Computed values

- BaMnO$_2$Se (space group Cmcm, #63), at 300 kelvin: r²SCAN 3rd-order/2nd-order force ratio in percent for thermal displacements with classical statistics 17, four-phonon share of heat-carrying phonon scattering in per cent 9, 100 × κ$_C$/(κ$_P$ + κ$_C$) 3
- MgCdO$_2$ (space group R-3m, #166), electrons as charge carriers: r2SCAN + spin-orbit coupling thermoelectric power at 600 K and a carrier density of 1e+18 cm⁻³ -410 μV/K, thermoelectric power at 600 K and a carrier density of 1e+19 cm⁻³ -219 μV/K, thermoelectric power at 600 K and a carrier density of 1e+20 cm⁻³ -74 μV/K